Simulation summary

## tetradymite-type Sb2SeTe2, +1.5% uniaxial strain along [11-20]
PBE+D3(BJ) results
lowest optical phonon at the zone centre (negative if imaginary): 49.16 cm⁻¹

## GaAlO3, sheet
PET-OMat-S (machine-learned potential) results
lowest optical phonon at the zone centre (negative if imaginary): 76.08 cm⁻¹

## Mo2Te3S, sheet, +4.8% biaxial strain in its plane
Stillinger-Weber (force field) results
lowest optical phonon at the zone centre (negative if imaginary): 90.84 cm⁻¹

## InP [P63mc], on the lattice of InAs
PET-MAD-S 1.6 (machine-learned potential) results
lowest optical phonon at the zone centre (negative if imaginary): 63.20 cm⁻¹

## Sn2HfGeP4 [Cm]
PET-OMAD-S (machine-learned potential) results
lowest optical phonon at the zone centre (negative if imaginary): -61.90 cm⁻¹

## KLaHf2O6 [Pmm2]
MACE-MPA-0+D3(BJ) (machine-learned potential) results
lowest optical phonon at the zone centre (negative if imaginary): 39.63 cm⁻¹

## InAuSe [Cmme]
SevenNet-0 (machine-learned potential) results
lowest optical phonon at the zone centre (negative if imaginary): -35.02 cm⁻¹

## Hf2ZrSe6 [P-31m], at 1.5 GPa
r²SCAN+rVV10 results
lowest optical phonon at the zone centre (negative if imaginary): 59.94 cm⁻¹

## Ba3Ti2SnO9 [Amm2]
SevenNet-l3i5 (machine-learned potential) results
lowest optical phonon at the zone centre (negative if imaginary): -261.8 cm⁻¹

## HfWC2 [R-3m]
MACE-MPA-0 (machine-learned potential) results
lowest optical phonon at the zone centre (negative if imaginary): 70.16 cm⁻¹

## TiSiO4 [F-43m], started as F-43m
DFT (PBEsol) results
lowest optical phonon at the zone centre (negative if imaginary): 17.79 cm⁻¹
mean electronic relative permittivity: 2.597
long-wavelength refractive index (mean over directions): 1.612
birefringence (extraordinary less ordinary index): 0.000

## BC2As [Pmm2]
DFT (PBEsol) results
lowest optical phonon at the zone centre (negative if imaginary): 335.2 cm⁻¹